{"compound": "the reaction CH3C(O)CHC(CH2)O* + O* → CH2C(O)CHC(CH2)O* + OH* on Mo(111)", "method": "rev-vdW-DF2", "C-H distance in the transition state (breaking bond) [Å]": 1.44, "H-O distance in the transition state (forming bond) [Å]": 1.31, "magnitude of the transition state's imaginary frequency (rigid slab) [cm-1]": 1484, "net Bader charge on the adsorbate in the transition state [e]": -2.51, "zero-point correction to the forward barrier [eV]": -0.14}
{"compound": "pristine Ta(110)", "system": "C atom (in C8H10O2Ru; bonded to 3 C and Ru; one of 2 alike) of the adsorbed product of the step Ru(dmbd)(CO)3 → Ru(dmbd)(CO)2* + CO* (dmbd = 2,3-dimethylbutadiene), surface coverage 0.81 nm⁻²", "method": "RPBE ΔSCF on r2SCAN+rVV10 geometries", "remark": "its lab check passed, but had no case like this; the product may have lower forms; a charge-transfer final state, so the main line may lie higher", "core-level C 1s binding energy (from the Fermi level, calibrated to one measured line) [eV]": 284.76}
{"compound": "cation-deficient wurtzite GaN with 2.08% of cation sites vacant to compensate Hf on 6.25% of cation sites", "system": "zero pressure, one Ga44Hf3N48 SQS, single-domain state", "method": "LDA", "remark": "the same calculation in r2SCAN+rVV10 missed its lab check", "piezoelectric constant d33 [pm/V]": 3.7, "piezoelectric constant d31 [pm/V]": -1.7, "piezoelectric constant d15 [pm/V]": -3.6, "piezoelectric constant d33,f of a clamped film (along c) [pm/V]": 2.68}
{"compound": "gaseous GaFCl", "system": "name: chlorofluorogallium", "method": "ωB97X-D3(BJ)", "Hirshfeld charge on the Ga atom [e]": 0.50, "Hirshfeld charge on the F atom [e]": -0.30, "Hirshfeld charge on the Cl atom [e]": -0.20, "Hirshfeld spin population on the Ga atom": 0.74, "Hirshfeld spin population on the F atom": 0.10, "Hirshfeld spin population on the Cl atom": 0.17}
{"compound": "gaseous Hf(NMe2)3(NEtMe)", "system": "name: tris(dimethylamido)(ethylmethylamido)hafnium", "method": "PBE0-D3(BJ)//ωB97X-D3(BJ)", "remark": "not checked against measurements", "vertical ionization energy [eV]": 7.06, "adiabatic ionization energy [eV]": 6.71}
{"compound": "the reaction HiPr-amd* → iPr-amd* + H* on Al/Co-terminated CoAl(110)", "system": "HiPr-amd: N,N'-diisopropylacetamidine, iPr-amd: N,N'-diisopropylacetamidinate", "method": "harmonic transition-state theory on rev-vdW-DF2", "remark": "this method missed its lab check on barriers; the program warned about an electronic state", "log10 of the forward rate constant in s⁻¹ (200 °C)": 7.6, "log10 of the forward rate constant in s⁻¹ (300 °C)": 8.6, "log10 of the forward rate constant in s⁻¹ (400 °C)": 9.3}
{"compound": "amorphous multicomponent oxide with In, Ga and Zn cations in a mole ratio of 1:3:2", "system": "Zn atom (bonded to 5 O; 2.52 Å from the defect) at interstitial H (charge +1; as a hydroxyl; nearest metals Ga at 2.4 Å, Zn at 2.5 Å, Zn at 2.8 Å, Zn at 2.9 Å and Zn at 2.9 Å)", "method": "HSE06 on r2SCAN geometries", "remark": "such values missed their lab check; a learned potential made the glass", "quadrupole coupling C_Q of ⁶⁷Zn [MHz]": -5.0}
{"compound": "SiHF3 adsorbed on Si-terminated t-WSi2(112)", "method": "detailed balance with unit sticking on optB88-vdW//rev-vdW-DF2", "remark": "the same calculation in rev-vdW-DF2 missed its lab check on binding energies", "log10 of the desorption rate constant in s⁻¹ (200 °C)": 12.5, "log10 of the desorption rate constant in s⁻¹ (300 °C)": 12.9, "log10 of the desorption rate constant in s⁻¹ (400 °C)": 13.1}